Relaxed structures from a DFT study of the P vacancy at the P core of the 30° Shockley partial in InP (F-43m)

They can include metastable forms and reference structures, such as a clean host or a free molecule. Learned potentials proposed many of the starting structures, and made any amorphous part.

The defect in the dipole's cell (In288P287, charge -3), relaxed in r2SCAN:
575
Lattice="22.3452 -20.4671 0.9988 21.172 20.4671 -0.9253 0 0 16.707" pbc="T T T"
P 13.008 9.778 -0.407
In 27.541 7.228 -0.253
P 27.516 9.781 -0.251
In 15.434 10.619 -0.273
In 29.91 10.664 -0.334
P 17.873 6.368 -0.23
P 25.135 6.376 -0.194
In 20.288 7.217 -0.191
P 20.289 9.778 -0.206
In 22.703 10.637 -0.197
P 15.48 13.186 -0.247
P 22.732 13.194 -0.155
In 17.906 14.038 -0.167
In 25.146 14.065 -0.182
In 25.198 3.821 -0.136
P 17.99 16.597 -0.071
P 25.215 16.616 -0.094
In 22.906 0.415 0.024
In 20.422 17.468 -0.047
In 15.654 0.379 0.077
P 18.275 -3.828 0.21
In 27.992 -2.975 0.233
P 13.278 -0.431 0.22
In 13.492 -2.966 0.267
P 32.982 -3.737 0.367
In 11.188 -6.534 0.47
In 32.956 -6.32 0.481
P 11.213 -4.052 0.488
P 8.75 -7.272 0.63
In 6.456 -2.946 0.777
In 35.428 -2.931 0.851
P 6.628 -0.409 0.984
In 4.263 0.433 1.029
P 42.984 -0.44 1.111
In 40.591 0.42 1.174
P 35.627 -0.398 1.284
P 4.431 3 1.257
In 6.878 3.838 1.336
P 6.924 6.412 1.419
In 35.929 3.879 1.52
P 35.972 6.428 1.559
In 9.37 7.203 1.606
P 11.707 2.643 1.674
P 33.521 3.123 1.689
In 31.143 7.29 1.704
P 31.131 9.83 1.733
In 11.8 10.671 1.659
In 10.98 -0.159 1.781
In 14.096 3.655 1.822
P 14.191 6.275 1.754
P 28.757 6.386 1.828
In 16.605 7.166 1.843
P 16.642 9.745 1.821
In 26.328 10.663 1.843
P 19.15 2.967 1.947
In 28.816 3.828 1.887
P 21.514 6.375 1.901
In 23.925 7.232 1.893
P 23.917 9.791 1.885
In 19.061 10.612 1.88
P 19.106 13.177 1.922
P 26.363 13.219 1.884
In 21.526 14.045 1.939
P 31.263 -0.451 1.975
P 26.416 2.971 1.955
In 21.559 3.816 1.965
P 21.606 16.604 2.035
In 24.031 17.481 2.009
P 24.159 -0.438 2.105
In 19.27 0.412 2.129
In 26.559 0.417 2.068
P 16.877 -0.432 2.192
P 19.54 -17.485 2.302
In 21.952 -16.624 2.257
P 22.014 -14.062 2.34
In 24.434 -13.212 2.347
In 21.987 -6.389 2.339
P 21.92 -3.835 2.26
In 17.041 -2.98 2.297
In 24.328 -2.988 2.268
In 33.512 0.656 2.332
In 17.202 -13.194 2.4
P 17.202 -10.643 2.426
P 24.449 -10.649 2.374
In 19.608 -9.791 2.377
In 26.87 -9.799 2.418
P 19.578 -7.237 2.357
P 26.857 -7.237 2.384
In 14.731 -6.368 2.445
P 14.656 -3.829 2.402
P 29.233 -3.832 2.354
In 31.655 -2.949 2.391
In 29.281 -6.391 2.458
In 10.197 -2.828 2.541
P 31.731 -10.677 2.556
In 12.377 -9.813 2.565
P 12.353 -7.278 2.603
P 34.172 -7.215 2.597
In 7.598 -6.329 2.726
In 36.609 -6.402 2.827
P 7.738 -3.788 2.79
P 36.673 -3.841 2.921
In 8.296 0.5 2.916
In 39.125 -3.012 3.021
P 3.032 -0.425 3.099
P 39.382 -0.462 3.241
In 0.643 0.433 3.159
In 36.99 0.368 3.354
P 8.061 3.062 3.464
P 37.103 2.952 3.572
In 10.547 3.701 3.668
P 10.589 6.308 3.712
In 34.775 7.263 3.664
In 32.377 3.984 3.805
P 32.342 6.51 3.796
In 12.994 7.197 3.812
P 13.012 9.782 3.763
In 29.923 10.664 3.832
P 15.456 2.924 3.936
P 17.861 6.348 3.941
In 27.546 7.239 3.916
P 27.522 9.791 3.921
In 15.434 10.627 3.895
P 15.469 13.196 3.926
P 30.03 2.968 3.962
In 17.872 3.779 4.008
In 25.197 3.822 4.034
P 25.141 6.379 3.977
In 20.277 7.208 3.98
P 20.286 9.772 3.968
In 22.702 10.638 3.974
P 22.74 13.199 4.016
In 17.896 14.038 4.009
In 25.157 14.078 3.976
In 30.117 0.389 4.103
P 22.795 2.97 4.057
P 17.968 16.597 4.114
P 25.253 16.636 4.065
In 20.395 17.466 4.127
P 13.021 -0.464 4.184
P 20.552 -0.438 4.193
P 27.726 -0.447 4.193
In 15.45 0.356 4.205
In 22.942 0.417 4.181
P 23.147 -17.472 4.343
In 20.694 -2.989 4.339
In 18.325 -16.633 4.398
In 25.578 -16.62 4.35
P 25.639 -14.053 4.439
In 20.803 -13.211 4.432
P 23.207 -7.24 4.434
In 18.364 -6.389 4.448
P 18.3 -3.841 4.37
P 25.56 -3.839 4.375
In 27.979 -2.99 4.417
P 18.394 -14.07 4.474
In 28.067 -13.2 4.502
P 20.815 -10.65 4.463
P 28.092 -10.631 4.519
In 15.997 -9.795 4.524
In 23.229 -9.799 4.458
P 15.967 -7.25 4.508
In 25.624 -6.395 4.461
P 32.996 -3.725 4.541
In 13.454 -2.936 4.516
P 13.602 -10.667 4.62
In 30.525 -9.792 4.625
P 30.537 -7.214 4.566
In 11.133 -6.389 4.693
In 32.96 -6.311 4.656
P 11.088 -3.856 4.743
P 8.739 -7.264 4.801
In 6.512 -2.929 4.874
In 35.468 -2.973 5.02
P 6.776 -0.37 4.967
In 33.595 0.649 5.131
In 4.349 0.433 5.152
P 42.91 -0.44 5.287
In 40.519 0.423 5.371
P 4.438 3 5.442
P 35.842 -0.473 5.486
In 6.861 3.894 5.519
P 6.918 6.451 5.622
In 35.954 3.887 5.677
P 35.98 6.433 5.74
In 9.374 7.202 5.77
In 11.801 10.671 5.83
P 11.804 2.858 5.883
P 33.563 3.1 5.862
P 14.218 6.345 5.932
In 31.136 7.296 5.903
P 31.128 9.834 5.913
In 14.22 3.763 6
In 28.804 3.832 6.029
P 28.751 6.39 5.999
In 16.638 7.199 6.017
P 16.651 9.768 5.992
In 26.312 10.63 6.017
P 19.158 2.968 6.107
P 26.407 2.972 6.126
In 21.567 3.814 6.133
P 21.512 6.372 6.072
In 23.923 7.221 6.064
P 23.902 9.777 6.06
In 19.071 10.621 6.053
P 19.11 13.183 6.092
P 26.31 13.18 6.062
In 21.528 14.048 6.106
P 16.916 -0.441 6.233
P 31.465 -0.38 6.18
In 19.305 0.413 6.247
P 21.602 16.607 6.196
In 24.023 17.489 6.153
P 24.136 -0.441 6.292
In 26.525 0.418 6.266
In 21.935 -16.619 6.433
P 21.918 -3.836 6.441
In 24.326 -2.99 6.447
In 12.125 0.325 6.441
P 19.52 -17.483 6.478
P 22.007 -14.058 6.516
In 24.426 -13.2 6.523
P 19.58 -7.239 6.538
In 21.988 -6.39 6.518
P 14.722 -3.877 6.538
P 29.259 -3.807 6.528
In 17.091 -2.983 6.455
In 17.209 -13.193 6.574
P 17.205 -10.642 6.607
P 24.449 -10.637 6.551
In 19.611 -9.792 6.556
In 26.871 -9.787 6.598
P 26.865 -7.223 6.562
In 14.761 -6.418 6.606
In 29.293 -6.372 6.634
In 31.685 -2.904 6.568
P 31.734 -10.678 6.731
In 12.385 -9.848 6.714
P 12.379 -7.317 6.717
P 34.17 -7.216 6.773
In 7.542 -6.43 6.903
In 9.953 -3.115 6.917
In 36.606 -6.406 7.014
P 7.537 -3.89 6.993
P 36.66 -3.846 7.127
In 39.104 -2.999 7.208
P 3.016 -0.416 7.197
In 7.681 0.431 7.218
In 0.626 0.434 7.287
P 39.324 -0.445 7.46
In 36.932 0.445 7.605
P 8.079 2.966 7.598
P 9.941 -0.634 7.732
P 37.103 3 7.761
In 34.766 7.263 7.846
In 10.561 3.721 7.907
P 10.571 6.317 7.895
P 13.008 9.787 7.942
In 32.361 3.899 7.955
P 32.351 6.45 7.963
In 12.99 7.205 7.996
In 29.913 10.651 8.013
P 15.534 2.965 8.118
P 29.991 3.001 8.129
P 17.886 6.382 8.119
In 27.543 7.224 8.097
P 20.287 9.78 8.146
P 27.516 9.777 8.099
In 15.436 10.624 8.073
P 15.477 13.19 8.103
In 30.169 0.454 8.21
P 22.796 2.971 8.234
In 17.94 3.823 8.184
In 25.201 3.821 8.213
P 25.136 6.376 8.155
In 20.301 7.222 8.158
In 22.701 10.632 8.152
P 22.712 13.187 8.195
In 17.904 14.039 8.182
In 25.122 14.046 8.16
P 25.148 16.598 8.246
P 27.773 -0.429 8.343
P 17.982 16.597 8.279
In 20.411 17.468 8.3
P 13.507 -0.491 8.447
P 20.521 -0.431 8.37
In 15.839 0.423 8.36
In 22.919 0.416 8.365
P 23.133 -17.472 8.515
In 25.558 -16.609 8.516
In 20.697 -2.982 8.52
In 18.335 -16.623 8.583
P 25.63 -14.045 8.614
In 20.805 -13.206 8.612
P 20.821 -10.646 8.641
In 23.233 -9.793 8.638
P 23.214 -7.234 8.612
In 18.364 -6.39 8.627
In 25.63 -6.385 8.637
P 18.301 -3.837 8.554
P 25.571 -3.827 8.551
In 13.558 -3.039 8.639
In 27.992 -2.973 8.586
P 18.397 -14.063 8.654
In 28.053 -13.183 8.697
P 28.086 -10.619 8.705
In 15.991 -9.804 8.706
P 15.966 -7.255 8.699
P 30.534 -7.216 8.743
P 32.984 -3.736 8.721
P 13.586 -10.656 8.809
In 30.524 -9.794 8.799
In 11.191 -6.568 8.839
In 32.957 -6.318 8.833
P 11.239 -4.059 8.863
P 8.745 -7.279 8.975
In 6.373 -2.996 9.092
In 35.43 -2.93 9.204
P 6.407 -0.435 9.238
In 4.076 0.468 9.359
P 42.965 -0.44 9.461
In 40.575 0.42 9.527
P 35.632 -0.398 9.639
P 4.409 3.009 9.612
In 6.873 3.829 9.678
P 6.919 6.397 9.784
In 35.931 3.872 9.875
P 35.976 6.419 9.915
P 9.98 -0.643 9.979
P 33.521 3.121 10.044
In 9.362 7.205 9.958
In 11.799 10.671 10.012
P 11.883 2.928 10.054
P 14.239 6.379 10.108
In 31.144 7.289 10.058
P 31.132 9.831 10.087
In 14.294 3.812 10.182
In 28.815 3.829 10.241
P 28.757 6.388 10.182
In 16.66 7.221 10.198
In 23.931 7.227 10.246
P 16.657 9.784 10.175
P 23.909 9.783 10.238
In 19.076 10.63 10.234
In 26.319 10.636 10.196
P 26.319 13.189 10.234
P 31.264 -0.451 10.33
P 19.173 2.976 10.296
P 26.414 2.974 10.309
In 21.579 3.823 10.316
P 21.52 6.379 10.254
P 19.104 13.19 10.276
In 21.522 14.047 10.295
In 12.252 0.411 10.443
In 26.556 0.42 10.424
P 21.583 16.604 10.389
In 23.999 17.474 10.363
P 16.958 -0.431 10.511
P 24.154 -0.432 10.462
In 19.344 0.424 10.472
In 21.934 -16.618 10.613
P 21.926 -3.831 10.617
In 17.103 -2.984 10.646
In 24.334 -2.983 10.623
P 19.527 -17.486 10.657
P 22.003 -14.058 10.696
In 24.42 -13.203 10.704
P 24.443 -10.641 10.731
In 19.613 -9.793 10.732
P 19.586 -7.239 10.714
P 26.853 -7.226 10.743
In 21.993 -6.386 10.695
P 29.232 -3.829 10.709
In 31.656 -2.949 10.746
In 33.514 0.655 10.687
In 17.205 -13.2 10.755
P 17.208 -10.648 10.784
In 26.861 -9.784 10.783
In 14.76 -6.412 10.796
In 29.281 -6.388 10.812
P 14.722 -3.863 10.751
In 9.989 -3.102 10.844
P 31.728 -10.678 10.909
In 12.382 -9.827 10.921
P 12.369 -7.287 10.961
P 34.171 -7.215 10.951
In 7.552 -6.421 11.077
P 7.574 -3.876 11.137
In 36.609 -6.402 11.181
In 7.837 0.422 11.176
P 36.674 -3.841 11.276
In 39.127 -3.013 11.378
P 2.974 -0.434 11.463
In 0.594 0.434 11.522
P 39.385 -0.463 11.604
In 36.993 0.365 11.713
P 8.142 2.934 11.747
P 37.101 2.949 11.931
In 34.777 7.257 12.018
In 10.609 3.725 12.105
P 10.58 6.319 12.067
P 13.01 9.79 12.121
In 32.376 3.984 12.159
P 32.343 6.511 12.151
In 12.998 7.209 12.182
In 29.931 10.67 12.191
P 15.522 2.972 12.313
P 30.028 2.97 12.317
P 17.885 6.377 12.3
P 25.145 6.383 12.334
In 20.3 7.223 12.338
In 27.55 7.244 12.273
P 20.292 9.783 12.324
P 27.528 9.797 12.277
In 15.435 10.634 12.255
In 22.707 10.639 12.332
P 15.469 13.201 12.283
In 25.146 14.062 12.342
P 22.797 2.975 12.418
In 17.937 3.815 12.373
In 25.199 3.826 12.391
P 22.732 13.197 12.372
In 17.898 14.041 12.369
P 25.213 16.619 12.42
P 27.723 -0.444 12.549
In 22.944 0.422 12.546
In 30.116 0.391 12.457
P 17.969 16.6 12.474
In 20.398 17.466 12.495
P 13.285 -0.446 12.623
P 20.55 -0.43 12.574
In 15.687 0.42 12.567
P 23.13 -17.472 12.695
In 25.557 -16.611 12.704
P 18.316 -3.838 12.736
P 25.558 -3.832 12.734
In 20.709 -2.982 12.7
In 18.321 -16.634 12.758
P 18.391 -14.071 12.833
P 25.628 -14.048 12.793
In 20.799 -13.209 12.792
P 20.813 -10.649 12.822
In 23.226 -9.795 12.817
P 23.206 -7.236 12.793
In 18.374 -6.39 12.804
In 25.622 -6.387 12.82
In 13.485 -2.997 12.817
In 27.979 -2.987 12.772
In 28.059 -13.205 12.863
P 28.09 -10.636 12.873
In 16.004 -9.8 12.881
P 15.979 -7.254 12.874
P 30.536 -7.215 12.919
P 32.997 -3.727 12.896
P 13.61 -10.674 12.974
In 30.522 -9.793 12.979
In 11.135 -6.357 13.024
In 32.96 -6.314 13.011
P 11.077 -3.787 13.04
P 8.746 -7.252 13.157
In 6.462 -2.98 13.276
In 35.469 -2.975 13.377
P 6.724 -0.424 13.357
In 4.304 0.426 13.499
In 33.596 0.648 13.486
P 42.915 -0.441 13.671
In 40.522 0.421 13.739
P 35.843 -0.475 13.844
P 4.443 2.988 13.77
In 6.893 3.808 13.84
P 6.931 6.384 13.94
In 35.954 3.887 14.035
P 35.98 6.433 14.097
In 9.367 7.202 14.136
P 33.563 3.099 14.216
In 11.799 10.667 14.193
P 11.843 2.914 14.26
P 14.23 6.368 14.292
In 31.136 7.302 14.258
P 16.657 9.781 14.349
P 31.129 9.841 14.272
In 14.254 3.794 14.379
In 28.804 3.835 14.384
P 21.516 6.375 14.433
P 28.752 6.393 14.356
In 16.649 7.214 14.377
In 23.927 7.226 14.422
P 23.909 9.782 14.416
In 19.078 10.629 14.411
In 26.319 10.64 14.375
P 19.117 13.189 14.45
P 26.325 13.191 14.42
P 31.466 -0.38 14.532
P 19.159 2.973 14.485
P 26.406 2.974 14.484
In 21.569 3.817 14.499
In 21.536 14.053 14.47
In 24.045 17.489 14.538
In 19.296 0.418 14.639
In 26.523 0.42 14.624
P 21.619 16.611 14.559
P 16.899 -0.431 14.677
P 24.132 -0.437 14.657
P 19.52 -17.485 14.835
In 21.934 -16.621 14.794
P 21.916 -3.833 14.806
In 17.08 -2.981 14.805
In 24.324 -2.987 14.808
In 12.133 0.383 14.758
P 22.005 -14.059 14.873
In 17.208 -13.191 14.933
In 24.423 -13.202 14.884
P 24.448 -10.639 14.906
In 19.609 -9.789 14.915
P 19.578 -7.235 14.9
P 26.865 -7.224 14.915
In 21.985 -6.387 14.878
P 14.705 -3.854 14.891
P 29.259 -3.808 14.882
In 31.685 -2.905 14.921
P 17.204 -10.639 14.97
In 26.87 -9.787 14.952
P 12.372 -7.298 15.046
In 14.754 -6.399 14.959
In 29.292 -6.373 14.988
P 31.729 -10.681 15.083
In 12.382 -9.831 15.052
P 34.169 -7.219 15.129
In 7.559 -6.407 15.271
In 9.975 -3.004 15.266
In 36.606 -6.408 15.373
P 7.575 -3.871 15.355
P 36.661 -3.848 15.484
In 39.106 -3 15.568
P 3.076 -0.419 15.593
In 7.781 0.425 15.58
In 0.674 0.427 15.66
P 39.324 -0.446 15.824
P 10.059 -0.541 15.851
P 8.081 2.975 15.946
In 36.933 0.446 15.963
P 37.105 3.001 16.118
P 10.566 6.313 16.243
In 34.762 7.277 16.196
In 10.557 3.709 16.324
In 32.362 3.902 16.307
P 32.351 6.453 16.316
In 12.982 7.191 16.368
P 15.493 2.941 16.496
P 29.993 3.001 16.482
In 30.171 0.454 16.562
P 22.792 2.969 16.597
In 17.895 3.804 16.556
P 27.776 -0.43 16.695
P 20.505 -0.431 16.752
P 23.152 -17.476 16.863
In 18.337 -16.623 16.941
In 25.583 -16.626 16.872
P 25.572 -3.83 16.906
In 20.675 -2.982 16.88
P 18.397 -14.063 17.01
P 25.64 -14.058 16.96
In 20.806 -13.206 16.97
In 28.07 -13.212 17.026
P 20.82 -10.647 16.997
P 28.092 -10.64 17.043
In 23.233 -9.795 16.993
P 23.214 -7.237 16.967
In 18.348 -6.38 16.983
In 25.63 -6.388 16.992
In 15.981 -9.786 17.061
P 15.947 -7.236 17.058
P 30.533 -7.219 17.096
P 13.577 -10.641 17.154
In 30.523 -9.798 17.155
